Calculated properties

Calculations on a surface F atom (bonded to 2 Hf; 1.6 Å below the adsorbate-free surface's top heavy atom) beside intact adsorbed WF6 on am-HfO<sub>2</sub> with a surface F concentration of 6.7 at./nm² (θ = 0.84 nm⁻²) with r2SCAN+rVV10 (remark: one small patch, and a learned potential made the glass; the surface is metastable, as it has a lower form; a bond of the surface opens) yield a shortest F–Hf bond length of 2.10 angstrom and a length of the longest fluorine–hafnium bond of 2.14 angstrom.